Calculated properties

According to PBE, aluminum-site silicon (Si_Al) in InAlO3 (R3c) (substituted fraction x = 1/8) has a substitution energy E_sub of 2.4 eV.